Simulation summary

| formula | system | functional | remark | initial-state average ICOHP of the back bonds to O left unbroken, for surface Hf that gains 1 added F neighbours [eV] | mean ICOHP per intact Hf–O back bond in the modified surface, surface Hf carrying 1 added F [eV] |
|---|---|---|---|---|---|
| hydroxylated monoclinic HfO2(001), with 7.6 bridging OH per nm², after adsorbing 5.7 HF per nm² | 1.05 nm² cell | r2SCAN+rVV10 | a rebuilt layer, which a real surface needn't reach; from a provisional projection | -4.66 | -4.27 |